compound & space group & system & functional & result & observed \\
\hline
HfTiO4 & P2_12_12, #18 & (010) face, 7.6 Å thick film & HSE06 & computed band gap 4.16 eV & HfTiO4 (orthorhombic, Pbcn): optical gap = 3.42 eV (nanostructure, nanocrystalline sputtered film, allowed indirect transition, optical transmission) \\
ScAlN2 & P4/mmm & - & LDA & computed widest gap near the Fermi level 0.572 eV; computed gap between filled and empty levels 0.572 eV & - \\
SrCaTi2O6 & I-42m, #121 & (100) face, 5.4 Å thick film & PBEsol & ionization potential 5.68 eV & - \\
ZrW2 & Fd-3m & neutral Zr vacancy, 24-atom cell & revPBE & density of states within about 0.4 eV of the Fermi level 0.763 states/eV per atom & - \\
Cu2NiTi3S8 & R-3m, #166 & - & PBE & density of states within about 0.4 eV of the Fermi level 0.420 states/eV per atom; spin polarisation near the Fermi level 10.76 %; largest spin moment on one atom 0.759 μB & - \\
Sn3Ge3SeS2Te3 & Cm & (010) surface, 18.6 Å film & PBEsol & computed band gap 0.50 eV & - \\
Ni3Sn3Bi & Cm & (010) surface, 4.1 Å film & PBEsol & density of states within about 0.2 eV of the Fermi level 0.697 states/eV per atom & - \\
In3PAs2 & I-4m2, #119 & neutral arsenic vacancy (V_As), 30-atom supercell at -1.5% equibiaxial strain parallel to (001), pure elements as reservoirs & PBEsol & formation energy 2.15 eV & - \\